First-principles data

[r2SCAN] CoP₂ (P2₁/c): formation energy = -0.49 eV/atom